Simulation summary

Na_Sn in inverse spinel zinc orthostannate (P4122) was studied in DFT (r2SCAN), where its unpaired electrons (charge +1) equals 0.0, its unpaired electrons (charge 0) equals 1, its unpaired electrons (charge -1) equals 0.0, its unpaired electrons (charge -2) equals 1 and its unpaired electrons (charge -3) equals 0.0.
As_i in ordered Ga0.25Al0.75P (P-43m) (alloy with ordered site occupancies) was studied in DFT (r2SCAN) (remark: the spin is unsure; a lower state may be missing; the guest may have taken a host atom's site), where its unpaired electrons (charge +4) equals 1 and its local moment on the As atom (charge +4, in its PAW sphere) equals 0.09 μB.
Within r²SCAN+rVV10, Sb_Mg in ordered Mg0.75Cd0.25Te (P-43m) (alloy with ordered site occupancies) is found to have a unpaired electrons (charge +2) of 1, a unpaired electrons (charge +1) of 0.0, a unpaired electrons (charge 0) of 1, a unpaired electrons (charge -1) of 0.0, a local moment on the Sb atom (charge +2, in its PAW sphere) of 0.06 μB and a local moment on the Sb atom (charge 0, in its PAW sphere) of 0.30 μB.
Sr on Al's site in In3AlAs4 (P-43m) (an ordered alloy) was studied in r²SCAN+rVV10, where its unpaired electrons (charge 0) equals 1 and its unpaired electrons (charge -1) equals 0.0.
Ta on Al's site in InAl3P4 (P-43m) (an ordered alloy) was studied in DFT (r2SCAN) (remark: the spin is unsure), where its unpaired electrons (charge +2) equals 0.0, its unpaired electrons (charge +1) equals 1, its unpaired electrons (charge 0) equals 2, its local moment on the Ta atom (charge +1, in its PAW sphere) equals 0.64 μB and its local moment on the Ta atom (charge 0, in its PAW sphere) equals 1.15 μB.
Within DFT (r2SCAN), W on Mg's site in MgZn3Se4 (P-43m) (an ordered alloy) (remark: the spin is unsure) is found to have a unpaired electrons (charge +3) of 1, a unpaired electrons (charge +2) of 2, a local moment on the W atom (charge +3, in its PAW sphere) of 0.83 μB and a local moment on the W atom (charge +2, in its PAW sphere) of 1.60 μB.
Co_i in zirconium silicate (I41/amd) was studied in DFT (r2SCAN) (remark: a lower state may be missing), where its unpaired electrons (charge +3) equals 0.0, its unpaired electrons (charge +1) equals 2, its unpaired electrons (charge 0) equals 1, its unpaired electrons (charge -1) equals 0.0, its unpaired electrons (charge -3) equals 0.0 and its local moment on the Co atom (charge +1, in its PAW sphere) equals 1.90 μB.
Ni_Al in ordered AlSb0.75As0.25 (P-43m) (alloy with ordered site occupancies) was studied in r²SCAN+rVV10, where its unpaired electrons (charge -1) equals 2 and its local moment on the Ni atom (charge -1, in its PAW sphere) equals 1.13 μB.
Ge_Al in rhombohedral LAO was studied in DFT (r2SCAN), where its unpaired electrons (charge +1) equals 0.0 and its unpaired electrons (charge 0) equals 1.
Ag on Hf's site in HfZrO4 (Cmmm) was studied in DFT (r2SCAN) (remark: the spin is unsure), where its unpaired electrons (charge +1) equals 0.0, its unpaired electrons (charge 0) equals 1, its unpaired electrons (charge -2) equals 1, its unpaired electrons (charge -3) equals 0.0, its local moment on the Ag atom (charge 0, in its PAW sphere) equals 0.31 μB and its local moment on the Ag atom (charge -2, in its PAW sphere) equals 0.50 μB.